## KSbF6 [#225], uniaxial ε_[001] = +1.5%, ε⊥ = 0
PBEsol results
remark: without LO-TO splitting
highest zone-center phonon frequency: 639 cm-1

## Cs2SnF6 [Fm-3m]
r²SCAN results
density: 4.298 g/cm³
mean distance to the nearest neighbour: 2.259 Å
lattice constant a: 9.167 Å
mean distance from the Sn site to its 6 nearest neighbours: 1.974 Å

## kotulskite (PdTe), applied [0001]–[1-100] shear of +3.38%
SCAN results
density of states within about 0.2 eV of the Fermi level: 0.490 states/eV per atom
mean Fermi velocity: 6.091 10⁵ m/s

## ordered GaAsSe1.5Te1.5 [#10], under uniaxial strain of +1% in the [010] direction
r²SCAN results
volume: 26 Å³/atom

## ordered Al0.8In0.2P0.4Sb0.6 [#44], under uniaxial strain of -0.75% in the [001] direction
HSE06 results
volume: 26 Å³/atom

## C16H4Br4N4 [#2]
rVV10 results
volume: 13 Å³/atom

## TiNb5Ga2C2 [#38]
r²SCAN results
elastic Debye temperature: 499.9 K

## MnSn6 [#63]
PBEsol results
volume: 24 Å³/atom

## Pb2CdS2Se [#5]
HSE06 results
density: 7.307 g/cm³
mean distance to the nearest neighbour: 2.825 Å
lattice constant a: 7.236 Å
lattice constant b: 12.44 Å
lattice constant c: 7.235 Å
β of the conventional cell: 110.7 °

## HfSb [#129]
PET-OMat-S (machine-learned potential) results
volume: 23 Å³/atom

## Na2VS2F [#12]
HSE06 results
remark: doubtful
calculated band gap: 1.7 eV

## PbBi2S4 [#166]
r²SCAN results
hole mass (harmonic mean over directions): 0.665 m_e